First-principles data

Formula	Symmetry	System	Theory	Remark	Result
adsorbate-free Al(111) surface	-	ordered monolayer of the alkyne C14H26 (R-C≡CH → RCC* + ½ H2, R = dodecyl), 3.63 molecules per nm², 1 per cell	r2SCAN+rVV10 on rev-vdW-DF2 geometries	not checked against measurements; a thicker slab binds a little more weakly	energy of reaction per attached molecule starting from the unfunctionalised substrate and the gas (negative if downhill) -1.46 eV
wurtzite gallium mononitride	#186	Zn_Ga-Zn_Ga pair, charge 0, spin 1, about Cs symmetry, nucleus: Ga with 4 N at 1.93 to 1.95 Å, 1.93 Å from the atom with the most spin	HSE06	probably depends on the cell's size; the isotropic part lacks core polarization	gallium-69 contact hyperfine constant -55.1 MHz; dipolar hyperfine coupling T(⁶⁹Ga) (A∥ = A_iso + 2T) -0.62 MHz